{"formula": "NbTaB4", "sg": "Pmma", "case": "2 + 2 superlattice", "xc": "optB88-vdW", "D(E) averaged from about 0.4 eV below to about 0.4 eV above EF [states/eV per atom]": 0.326}
{"formula": "Ag3Ti", "sg": "I4/mmm", "xc": "DFT-LDA", "D(E) averaged from about 0.4 eV below to about 0.4 eV above EF [states/eV per atom]": 0.967, "spin polarisation in the vicinity of the Fermi level [%]": 7.75, "highest spin moment of any atom [Bohr magnetons]": 0.244}
{"formula": "Bi2InSc3O4", "sg": "Amm2", "xc": "DFT-LDA", "D(E) averaged from about 0.4 eV below to about 0.4 eV above EF [states/eV per atom]": 0.146}
{"formula": "Al4V4Nb3Ta", "sg": "Pmm2", "xc": "optB86b-vdW", "D(E) averaged from about 0.4 eV below to about 0.4 eV above EF [states/eV per atom]": 0.895}
{"formula": "LaGd2Pb9", "sg": "P-3m1", "xc": "HSE", "D(E) averaged from about 0.4 eV below to about 0.4 eV above EF [states/eV per atom]": 0.544, "spin polarisation in the vicinity of the Fermi level [%]": 3.71, "highest spin moment of any atom [Bohr magnetons]": 7.222, "ΔE_mix vs. Pm-3m GdPb3 and Pm-3m LaPb3 [meV atom⁻¹]": -0.680}
{"formula": "Ag2AlTi", "sg": "Cmcm", "xc": "LAK", "D(E) averaged from about 0.4 eV below to about 0.4 eV above EF [states/eV per atom]": 0.691}
{"formula": "InZnSr", "sg": "C2/m", "xc": "HSE", "D(E) averaged from about 0.4 eV below to about 0.4 eV above EF [states/eV per atom]": 0.420, "maximum zone-centre vibrational frequency of the computational cell [cm⁻¹]": 158.7}
{"formula": "In4Co", "sg": "I4/mmm", "xc": "AM05", "D(E) averaged from about 0.4 eV below to about 0.4 eV above EF [states/eV per atom]": 0.792}